Computed values

MgNbRh2 (Fm-3m, no. 225); PBEsol+SOC; calculated bandgap 0.00 eV
Li2SiSeO6 (R3), on the lattice of Li2SiTeO6; HSE06; calculated bandgap 4.68 eV
Sn6TeSe (Pmm2), +1.6% biaxial strain in the (010) plane; PBEsol; calculated bandgap 0.00 eV
ordered Mn2FeGe0.5Si0.5 (P-4m2, no. 115), -2.4% isotropic strain within the (001) plane; PBEsol (remark: doubtful); calculated bandgap 0.00 eV